{"compound": "Sr+Mo co-substituted HfO2 with the tetragonal P42/nmc structure (cation-site fractions: 3.12% Sr, 3.12% Mo)", "system": "no applied stress, one SQS realization with cell contents Hf30SrMoO64", "method": "LDA", "remark": "not checked against measurements; the cell is held, and may deform if free", "average ion-clamped dielectric constant ε_∞": 5.26}
{"compound": "interstitial O atom in the vicinity of the a-HfO2/a-InGa3Zn2O8 interface", "system": "0.0 Å from interface 2 on the amorphous HfO2 side, 2 O neighbours at q = +2, 2 Hf, 1 In and 1 Zn neighbours at q = -2", "method": "TASK", "remark": "one site in one model; one charge is only metastable; the glass itself may hold the carrier; the defect moves or rebonds away from this site; its depth differs with its charge; the same calculation in HSE06 missed its lab check", "thermodynamic transition level ε(+1/0) relative to the valence band maximum of amorphous InGa3Zn2O8 [eV]": -0.09}
{"compound": "TaAl3", "space_group": "I4/mmm", "system": "D0₂₂ structure, compressive loading in the [001] direction, remaining stresses relaxed", "method": "r2SCAN", "relative volume change at 12% compressive strain [%]": -5.8, "relative volume change at 14% compressive strain [%]": -5.7, "relative volume change at 15% compressive strain [%]": -5.5, "relative volume change at 16% compressive strain [%]": -5.3}
{"compound": "slab of Ge(111) whose top-layer atoms are each capped with one H", "system": "etch step (*Ge)GeF3 + H2O(g) → *GeH + GeF3(OH)(g) (H2O breaking the last Ge-Ge back bond), lateral cell size: 1.25 nm²", "method": "r2SCAN+rVV10", "barrier ZPE correction (referenced to the adsorbed initial state) [eV]": -0.16, "ZPE correction to the transition-state energy relative to the separated reactants [eV]": -0.08, "zero-point energy correction to the adsorption energy prior to reaction [eV]": 0.08, "ZPE correction to the reaction energy (separated reactants → separated products) [eV]": -0.03}
{"compound": "Si substituting for Co at the coincidence interface of Si-terminated CoSi2(111) with Ta-terminated WC-type TaN(0001)", "system": "0.86 nm² per antisite atom, 7:12 surface unit cells, rotation angle 10.9°, misfit strains of -2.2% and -2.2% taken up by TaN", "method": "PBEsol", "remark": "the same calculation in r2SCAN missed its lab check; an idealized interface, with no sites tried inside the TaN; the conductor would break within itself first", "change in work of separation per antisite atom from the Rice–Wang model, antisite on the TaN fracture surface, negative for embrittlement [eV]": -0.16}
{"compound": "HfZrO4", "space_group": "Pc", "system": "scandium atom occupying a hafnium lattice site complexed with a vacancy on the oxygen sublattice, ordered phase of the alloy, minimum-energy defect configuration at each q", "method": "r2SCAN", "remark": "not checked against measurements", "(+/0) thermodynamic transition level above the valence band edge [eV]": 3.25, "linear pressure coefficient of ε(+1/0) − E_VBM [meV/GPa]": -6, "shift per unit pressure of the (+1/0) trap depth measured from the conduction band edge, E_C − E_T [meV/GPa]": 19}
{"compound": "β-Si3N4(0001) terminated with 6.0 NH2/nm² and 6.0 NH/nm²", "system": "etch step (*N)SiF3 + HF(g) + HF(g) → *NH + HF(g) + SiF4(g) (HF breaking the last Si-N back bond, with a second HF as the proton's relay; once the site has reacted with 2 HF; the site also has a dative bond), in-plane supercell area: 1.50 nm2", "method": "r2SCAN+rVV10", "remark": "this method missed its lab check on barriers; a higher saddle may lie on the way; a lower path may exist; the reference surface relaxed to a lower form; the saddle covers only a later part of the step", "energy of the transition state relative to the isolated reactants [eV]": 0.34}
{"compound": "Ti5Si3", "space_group": "P63/mcm", "system": "hydrogen interstitial migration, highest saddle point along the three-dimensional migration path, H adjacent to 2 Si and 4 Ti", "method": "r2SCAN", "H Bader charge [e]": -0.75, "volume of the H atom's Bader basin [Å^3]": 4.9}
{"compound": "HI on Ru/Si-terminated CsCl-type RuSi(110) precovered with 5.1 I atoms per square nanometre", "system": "periodic surface cell of 0.97 square nanometres", "method": "rev-vdW-DF2", "net QTAIM charge on the adsorbate [e]": 0.14, "adsorption-induced work function change [eV]": -0.06, "highest unscaled harmonic adsorbate frequency ω_max [cm^-1]": 1837}
{"compound": "CH2C(O)CHC(CH2)O adsorbed on the Rh(100) surface", "method": "rev-vdW-DF2", "remark": "this method missed its lab check", "E_form (ref. CH4(g), H2O(g), H2(g)) [eV]": 3.90}
{"compound": "TiSi2", "space_group": "Fddd", "system": "P on Si's site near Si on Ti's site, a < b < c", "method": "r2SCAN + defect scattering theory", "remark": "not checked against measurements; another form has nearly the same energy", "average residual resistivity per at.% over crystal directions, dilute limit [μΩ cm per at.%]": 25.7, "specific residual resistivity along the a axis (dilute limit) [μΩ cm per at.%]": 26.1, "Δρ_0,b/c in the dilute limit [μΩ cm per at.%]": 24.5, "out-of-plane (c-axis) residual resistivity per at.%, dilute limit [μΩ cm per at.%]": 26.6}
{"compound": "aminated monoclinic HfO2(001) (bridging NH2: 3.8 nm⁻², bridging OH: 3.8 nm⁻²)", "system": "surface Hf atom (bonded to 5 O and N, and to F of the adsorbate; 1.2 Å below the adsorbate-free surface's top heavy atom; one of 2 alike) beside reacted MoF6 (split into F5Mo (on O) and F (on Hf)), 0.95 nm⁻² coverage", "method": "r2SCAN ΔSCF on r2SCAN+rVV10 geometries", "remark": "its lab check passed, but had no case like this; the surface is metastable, as it has a lower form; its calibration, in a metal, may not carry over; other products may be lower; less sure for a transition metal in a compound", "BE(Hf 4f7/2) relative to E_vac of the surface prior to adsorption (single-line experimental calibration) [eV]": 20.66}